Calculated properties

GeO (space group Pca21) by r2SCAN+rVV10 → rms vibrational amplitude of germanium along a single axis at T = 0 K 0.043 Å, rms vibrational amplitude of oxygen along a single axis at T = 0 K 0.060 Å
EuIrGe<sub>2</sub> (space group Cmcm) by DFT (r2SCAN) → max. phonon frequency 255 cm-1, centroid of the phonon DOS 131 cm-1, Debye temperature θ<sub>D</sub> from the average phonon frequency 252 K, largest frequency gap in the phonon band structure 0 cm-1, zero-point energy 24.4 meV/atom, specific heat capacity at constant volume c<sub>V</sub> (T = 298 K) 0.196 J/g·K
TiPt<sub>8</sub> (space group I4/mmm), 600 K by DFT (r2SCAN) (remark: metallic, and in good metals electrons carry most of the heat; by r2SCAN, their part is 60 W/(m K) at 300 K; the lattice part leaves out scattering by electrons, so may be too high) → lattice thermal conductivity 2.6 W/(m K), lattice contribution to thermal conductivity in the isotopically pure limit 2.6 W/(m K), lattice thermal conductivity of a polycrystal with 100 nm grains 2.2 W/(m K), lattice thermal diffusivity α<sub>L</sub> 0.96 mm²/s, isochoric heat capacity per unit volume 2.71 MJ/(m³ K), anharmonic linewidth/frequency (heat-capacity-weighted, %) 2.8
CaLaAgF6 (space group P3) by DFT (r2SCAN) → Raman shift of the strongest line 268 cm-1, area percentage of the strongest Raman peak 24, absolute Raman scattering efficiency of the strongest line 15 ×10⁻⁹ per cm per sr, total Raman scattering efficiency S 61 ×10⁻⁹ per cm per sr, average high-frequency dielectric constant ε<sub>∞</sub> 2.69
Ti2Rh6B (space group Fm-3m) by DFT (r2SCAN) → rms vibrational amplitude of titanium along a single axis at T = 298 K 0.072 Å, rms vibrational amplitude of rhodium along a single axis at T = 298 K 0.061 Å, rms vibrational amplitude of boron along a single axis at T = 298 K 0.068 Å
Ag<sub>2</sub>CdGeTe<sub>4</sub> (space group I-4) by r2SCAN+rVV10 → phonon free energy at 50 K 18 meV/atom, phonon free energy at 100 K 9 meV/atom, phonon free energy at 200 K -23 meV/atom, phonon free energy at 298 K -66 meV/atom, phonon free energy at 600 K -243 meV/atom, phonon free energy at 1000 K -538 meV/atom
MgSnAsP (space group I2<sub>1</sub>2<sub>1</sub>2<sub>1</sub>), hole carriers by HSE06 + SOC → absolute Seebeck coefficient S(T = 600 K) at doping level N = 1e+18 cm⁻³ 618 uV/K, absolute Seebeck coefficient S(T = 600 K) at doping level N = 1e+19 cm⁻³ 422 uV/K, absolute Seebeck coefficient S(T = 600 K) at doping level N = 1e+20 cm⁻³ 238 uV/K, absolute Seebeck coefficient S(T = 600 K) at doping level N = 1e+21 cm⁻³ 102 uV/K
Hg<sub>2</sub>CdS<sub>3</sub> (space group Cmc2<sub>1</sub>), n-type conduction by r2SCAN + SOC (remark: The undoped crystal's own electrons and holes change the coefficient by 10 μV/K or more up to 10¹⁸ per cm³ at 900 K, and the second set's often at heavier doping and lower temperature too. Those values hang on the gap, and on giving electrons and holes the same relaxation time. r2SCAN usually makes a gap too narrow. HSE06 gives these bands a gap of 1.02 eV) → absolute Seebeck coefficient S(T = 300 K) at doping level N = 1e+18 cm⁻³ -162 uV/K, absolute Seebeck coefficient S(T = 300 K) at doping level N = 1e+19 cm⁻³ -54 uV/K
Ba<sub>4</sub>GeP<sub>4</sub> (space group P-43n), 600 K by r2SCAN+rVV10 → upper cut-off frequency enclosing 50% of the integrated spectral thermal conductivity κ(ω) 28 cm-1, upper cut-off frequency enclosing 90% of the integrated spectral thermal conductivity κ(ω) 46 cm-1
Fe<sub>2</sub>OF<sub>3</sub> (space group Amm2) by r2SCAN+U and HSE06 → elastic stiffness C11 227 GPa, elastic stiffness C12 113 GPa, elastic stiffness C13 95.8 GPa, elastic stiffness C22 220 GPa, elastic stiffness C23 45.0 GPa, elastic stiffness C33 262 GPa
LaScMoO6 (space group P312) by DFT (r2SCAN) (remark: signs depend on the cell's orientation) → frequency-doubling coefficient d<sub>22</sub> -2.79 pm/V
C<sub>4</sub>H<sub>12</sub>BKO<sub>12</sub>Sr (space group P1) by r2SCAN+rVV10 and r2SCAN (remark: signs depend on the cell's orientation) → piezoelectric stress coefficient e<sub>31</sub> -0.09 C/m², piezoelectric stress coefficient e<sub>32</sub> -0.14 C/m², piezoelectric stress coefficient e<sub>33</sub> -0.04 C/m², piezoelectric stress coefficient e<sub>34</sub> -0.11 C/m², piezoelectric stress coefficient e<sub>35</sub> 0.07 C/m², piezoelectric stress coefficient e<sub>36</sub> -0.06 C/m²
Li<sub>5</sub>AlS<sub>4</sub> (space group P2<sub>1</sub>/m) by hybrid DFT (HSE06) → optical dielectric constant 3.96, index of refraction (n) 1.99, optical anisotropy Δn 0.042, sub-gap reflectivity R 0.110, electronic polarizability volume 19.7 Å³ per formula unit
CdZnTe<sub>2</sub> (space group P-4m2), n-type conduction by HSE06 + SOC → peak τ-scaled power factor σS²/τ at 900 K under the constraint abs(S) ≥ 100 μV K⁻¹ 6.5 ×10¹⁰ W/(m K² s)
AgCu<sub>2</sub>VSe<sub>4</sub> (space group P-42m) by DFT (r2SCAN) (remark: signs depend on the cell's orientation) → piezoelectric strain tensor component d<sub>14</sub> -9.3 pC/N, piezoelectric strain tensor component d<sub>36</sub> -7.0 pC/N
Y<sub>3</sub>MnO<sub>6</sub> (space group Cmc2<sub>1</sub>) by r2SCAN+U → Y-projected ⟨ω<sub>ph</sub>⟩ 192 cm-1, Mn-projected ⟨ω<sub>ph</sub>⟩ 251 cm-1, O-projected ⟨ω<sub>ph</sub>⟩ 403 cm-1
KSn2(PO4)3 (space group R-3) by DFT (r2SCAN) → K-projected ⟨ω<sub>ph</sub>⟩ 116 cm-1, Sn-projected ⟨ω<sub>ph</sub>⟩ 215 cm-1, P-projected ⟨ω<sub>ph</sub>⟩ 657 cm-1, O-projected ⟨ω<sub>ph</sub>⟩ 515 cm-1
RhAsS4 (space group C2/m) by r2SCAN + SOC (remark: The undoped crystal's own electrons and holes change the coefficient by 10 μV/K or more up to 10¹⁹ per cm³ at 900 K, and the second set's often at heavier doping and lower temperature too. Those values hang on the gap, and on giving electrons and holes the same relaxation time. r2SCAN usually makes a gap too narrow. HSE06 gives these bands a gap of 1.41 eV) → intrinsic conductivity normalised by the scattering time τ along the axis of highest σ at 600 K 0.0035 ×10¹⁸ per Ω m s, intrinsic conductivity normalised by the scattering time τ along the axis of highest σ at 900 K 0.12 ×10¹⁸ per Ω m s, σ<sub>2</sub>/τ (undoped, 600 K) 0.0014 ×10¹⁸ per Ω m s, σ<sub>2</sub>/τ (undoped, 900 K) 0.039 ×10¹⁸ per Ω m s, smallest eigenvalue of the σ/τ tensor at zero doping and 600 K 0.00084 ×10¹⁸ per Ω m s, smallest eigenvalue of the σ/τ tensor at zero doping and 900 K 0.029 ×10¹⁸ per Ω m s
Hf<sub>2</sub>Ni<sub>2</sub>InSb (space group I-42d) by DFT (r2SCAN) → max. thickness-shear k² 0.0 %, largest effective e<sub>31</sub> of a substrate-clamped film 0.08 C/m², highest piezoelectric harvester figure of merit 0.03 GPa
Ti<sub>2</sub>Si<sub>2</sub>O<sub>7</sub> (space group C2/m) by r2SCAN+U → net magnetization 0.00 μ_B/atom
MgMn<sub>2</sub>GaO<sub>6</sub> (space group P1), 600 K by r2SCAN+U → lattice thermal conductivity 5.1 W/(m K), lattice contribution to thermal conductivity in the isotopically pure limit 5.1 W/(m K), lattice thermal conductivity of a polycrystal with 100 nm grains 4.0 W/(m K), lattice thermal diffusivity α<sub>L</sub> 1.3 mm²/s, isochoric heat capacity per unit volume 3.90 MJ/(m³ K), anharmonic linewidth/frequency (heat-capacity-weighted, %) 3.4
LiHgPO4 (space group #113), at 600 K by r2SCAN+rVV10 → third-order force as a percentage of the second-order force for classical thermal displacements 21, percent 4-phonon contribution to τ⁻¹ of heat-carrying phonons 26, coherences' conductivity κ<sub>C</sub> as a percentage of total lattice thermal conductivity 23
chalcopyrite MgSiAs<sub>2</sub> by DFT (r2SCAN) (remark: without LO-TO splitting) → maximum zone-center phonon frequency (no LO-TO splitting) 392 cm-1
Li3Ca2USe6 (space group C2/m) by DFT (r2SCAN) → phonon free energy at 50 K 27 meV/atom, phonon free energy at 100 K 23 meV/atom, phonon free energy at 200 K 2 meV/atom, phonon free energy at 298 K -30 meV/atom, phonon free energy at 600 K -172 meV/atom, phonon free energy at 1000 K -420 meV/atom